When AuHf4GeC2 (No. 187) is calculated with PBEsol, the volume is 16 Å³/atom.

When Ag2Bi2ZrO4Se2 (I4/mmm) (+1.5% biaxial strain in the (001) plane) is calculated with HSE06, the calculated band gap is 1.3 eV.

We ran MACE-MPA-0 (machine-learned potential) on Ru4W (No. 87) (at the lattice parameters of WAl4) and found that its shear modulus (Hill average) is 118.6 GPa, its Young's modulus (Hill average) is 312.9 GPa, its elastic constant C11 is 413.4 GPa, its elastic constant C12 is 133.3 GPa, its elastic constant C13 is 306.3 GPa and its elastic constant C33 is 484.7 GPa.

We ran HSE06 on In2Ag2Cu4Ni (No. 12) and found that its calculated band gap is 0.0 eV.

We ran PBEsol on Rh5Al3 (Cmmm) (+1% biaxial strain in the (010) plane) and found that its calculated band gap is 0.0 eV.

When ZnCdMg2Te4 (No. 8) (-1.5% strain applied along the [001] axis) is calculated with GLLB-SC, the electron effective mass is 0.18 m_e.

We ran r2SCANh on In5AlN6 (Pm) and found that its calculated band gap is 0.9 eV.

When Ga4N2PAs (No. 156) (P3m1 atomic arrangement with 10% mixed pairs) is calculated with HSE06, the calculated band gap is 0.0 eV.